PBE predicts that a neutral Mg vacancy (site 2 of 2) in Mg3ZnO4 (space group Cmmm) (32-atom cell) has a total spin magnetic moment of the cell of 1.998 μB and a highest spin moment of any atom of 0.214 μB.